First-principles data

## cubic ReWO6 (No. 225), Ta_W, on 1 of 4 sublattice sites
PET-MAD-S 1.6 (machine-learned potential) results
substitution energy E_sub: -1.83 eV

## cubic ordered MgSe0.75S0.25 (No. 221), Cl_S, on 1 of 4 sublattice sites
PBE results
remark: doubtful
substitution energy E_sub: 0.72 eV

## CuAu-ordered GaAs0.5Sb0.5, Se_Sb, on 1 of 8 sublattice sites
MACE-MPA-0 (machine-learned potential) results
substitution energy E_sub: -0.47 eV

## rhombohedral AlInZnS4 (No. 160), Ga_In, on 1 of 4 sublattice sites
PBE+D3(BJ) results
remark: doubtful: it includes the strain energy of another functional's geometry
substitution energy E_sub: 0.30 eV

## trigonal ordered Hg0.5Zn0.5S (No. 156), Cl_S (site 1 of 6), on 1 of 18 sublattice sites
LDA results
remark: doubtful: it includes the strain energy of another functional's geometry
substitution energy E_sub: 0.06 eV

## hexagonal ordered Sn0.25Si0.75 (No. 187), In_Si (next to 4 Si), on 1 of 24 sublattice sites
PET-OMAD-S (machine-learned potential) results
substitution energy E_sub: 0.63 eV

## orthorhombic AlNaI4 (No. 62), K_Na, on 1 of 4 sublattice sites
PBE results
remark: doubtful: it includes the strain energy of another functional's geometry
substitution energy E_sub: -0.58 eV

## trigonal In6PAs3Sb2 (No. 156), Sn_In (site 1 of 6), on 1 of 18 sublattice sites
PBE+D3(BJ) results
remark: doubtful: it includes the strain energy of another functional's geometry
substitution energy E_sub: 0.46 eV